We ran r²SCAN+rVV10 on HoVO₄ (space group I4₁/amd, No. 141) and found that its density ρ is 5.96 g/cm³ and its E_compound − E_competing phases is -188 meV/atom. When BaMgPdPtO₆ (space group P3̄1m, No. 162) is calculated with r²SCAN, the density ρ is 6.28 g/cm³, the E_compound − E_competing phases is 23 meV/atom and the E_coh per atom is 4.67 eV/atom. When Cs₈Rb₃O₄ (space group P3̄m1, No. 164) is calculated with r²SCAN+rVV10, the density ρ is 3.28 g/cm³, the E_compound − E_competing phases is 52 meV/atom, the E_coh per atom is 2.24 eV/atom and the electronic DOS g(EF) is 0.20 per eV per atom. When BaFe₃PtSb₁₂ (space group R3̄, No. 148) is calculated with r²SCAN, the density ρ is 8.24 g/cm³, the E_compound − E_competing phases is 17 meV/atom and the E_coh per atom is 3.32 eV/atom. When TaWAs₂ (space group P6̄m2, No. 187) is calculated with r²SCAN+rVV10, the density ρ is 12.88 g/cm³, the E_compound − E_competing phases is 154 meV/atom, the E_coh per atom is 5.96 eV/atom and the electronic DOS g(EF) is 0.47 per eV per atom. We ran rev-vdW-DF2 on Sb₆Te₁₃ (space group P3̄m1, No. 164) and found that its density ρ is 6.34 g/cm³, its E_compound − E_competing phases is 40 meV/atom and its electronic DOS g(EF) is 0.23 per eV per atom. We ran r²SCAN+rVV10 on Ba₂BiSb₂ (space group Immm, No. 71) and found that its density ρ is 6.60 g/cm³, its E_compound − E_competing phases is -4 meV/atom, its E_coh per atom is 3.54 eV/atom and its electronic DOS g(EF) is 0.43 per eV per atom. We ran r²SCAN on Fe₁₁Co₁₂B₆ (space group Fm3̄m, No. 225) and found that its density ρ is 7.94 g/cm³, its E_compound − E_competing phases is 151 meV/atom, its E_coh per atom is 5.08 eV/atom and its electronic DOS g(EF) is 0.90 per eV per atom. We ran r²SCAN on Ca₆HfO₈ (space group Fm3̄m, No. 225) and found that its density ρ is 4.20 g/cm³, its E_compound − E_competing phases is 12 meV/atom and its E_coh per atom is 6.12 eV/atom. When YCuO₂ (space group P6̄m2, No. 187) is calculated with r²SCAN+U, the density ρ is 5.10 g/cm³ and the E_compound − E_competing phases is 230 meV/atom. We ran r²SCAN on Cu₄Pb₃Ge (space group I4/mmm, No. 139) and found that its density ρ is 10.08 g/cm³, its E_compound − E_competing phases is 73 meV/atom, its E_coh per atom is 3.42 eV/atom and its electronic DOS g(EF) is 0.36 per eV per atom. We ran r²SCAN on K₂GaAlSn₄ (space group P2₁, No. 4) and found that its density ρ is 4.61 g/cm³, its E_compound − E_competing phases is 3 meV/atom and its E_coh per atom is 2.86 eV/atom. When HoCoSi (space group Pnma, No. 62) is calculated with PBEsol, the density ρ is 8.88 g/cm³ and the electronic DOS g(EF) is 0.52 per eV per atom. When Hf₄N₃Se₂ (space group R3̄m, No. 166) is calculated with r²SCAN, the density ρ is 11.03 g/cm³, the E_compound − E_competing phases is 118 meV/atom, the E_coh per atom is 6.66 eV/atom and the electronic DOS g(EF) is 0.25 per eV per atom. We ran HSE06 on Ta₂Os₄ZnSn (space group P4/mmm, No. 123) and found that its density ρ is 17.61 g/cm³ and its E_compound − E_competing phases is -14 meV/atom. We ran PBEsol on CoBe₈Ga (space group R3m, No. 160) and found that its density ρ is 3.84 g/cm³, its E_compound − E_competing phases is 104 meV/atom and its electronic DOS g(EF) is 0.27 per eV per atom. We ran r²SCAN on LiHg2AlPo4 (space group I-4) and found that its density ρ is 7.40 g/cm³, its E_compound − E_competing phases is 14 meV/atom and its E_coh per atom is 2.17 eV/atom. We ran r²SCAN+rVV10 on CuAgAsP₃ (space group P1̄, No. 2) and found that its density ρ is 5.26 g/cm³ and its E_coh per atom is 3.57 eV/atom. When Zn13Sb10 (space group C2) is calculated with r²SCAN, the density ρ is 6.37 g/cm³, the E_compound − E_competing phases is 21 meV/atom and the E_coh per atom is 1.98 eV/atom. We ran r²SCAN on Zr₃Re₃O (space group Fd3̄m, No. 227) and found that its density ρ is 12.32 g/cm³, its E_compound − E_competing phases is 36 meV/atom and its electronic DOS g(EF) is 0.84 per eV per atom. We ran r²SCAN+rVV10 on In₃AlGeSiAs₄ (space group Cm, No. 8) and found that its density ρ is 5.05 g/cm³, its E_compound − E_competing phases is 48 meV/atom and its E_coh per atom is 3.57 eV/atom. When B₂AsP (space group I4̄2d, No. 122) is calculated with r²SCAN, the density ρ is 4.19 g/cm³, the E_compound − E_competing phases is 17 meV/atom and the E_coh per atom is 4.95 eV/atom. When BaNb₂O₆ (space group P4mm, No. 99) is calculated with r²SCAN, the density ρ is 5.31 g/cm³ and the E_coh per atom is 6.59 eV/atom. Measurements on BaNb2O6 (orthorhombic) find a density of 5.44 g/cm³ (298 K). When GeSiC2 (space group P-4m2) is calculated with r²SCAN, the density ρ is 4.66 g/cm³, the E_compound − E_competing phases is 200 meV/atom and the E_coh per atom is 5.89 eV/atom. When TlLaTeSe (space group F4̄3m, No. 216) is calculated with r²SCAN, the density ρ is 6.50 g/cm³, the E_compound − E_competing phases is 18 meV/atom and the E_coh per atom is 4.21 eV/atom. We ran r²SCAN on Be2GeSiN4 (space group Pc) and found that its density ρ is 4.14 g/cm³, its E_compound − E_competing phases is 3 meV/atom and its E_coh per atom is 5.49 eV/atom. When ZnNi₃O₇ (space group R3̄, No. 148) is calculated with r²SCAN+U, the density ρ is 5.32 g/cm³ and the E_compound − E_competing phases is 118 meV/atom. We ran r²SCAN on MgPdSn (space group F4̄3m, No. 216) and found that its density ρ is 6.63 g/cm³, its E_compound − E_competing phases is -3 meV/atom, its E_coh per atom is 3.56 eV/atom and its electronic DOS g(EF) is 0.42 per eV per atom. When Mg₂Sn₂AsP₃ (space group C2, No. 5) is calculated with r²SCAN+rVV10, the density ρ is 3.71 g/cm³, the E_compound − E_competing phases is 2 meV/atom and the E_coh per atom is 3.44 eV/atom. When ScMg₃Pt₄ (space group Pmma, No. 51) is calculated with r²SCAN, the density ρ is 11.60 g/cm³, the E_compound − E_competing phases is 7 meV/atom, the E_coh per atom is 5.00 eV/atom and the electronic DOS g(EF) is 0.31 per eV per atom. When PtPHS (space group Pc, No. 7) is calculated with r²SCAN, the density ρ is 6.26 g/cm³, the E_compound − E_competing phases is 19 meV/atom and the E_coh per atom is 4.07 eV/atom. We ran r²SCAN on UCdPN (space group P4/nmm) and found that its density ρ is 9.01 g/cm³, its E_compound − E_competing phases is 120 meV/atom and its E_coh per atom is 4.61 eV/atom.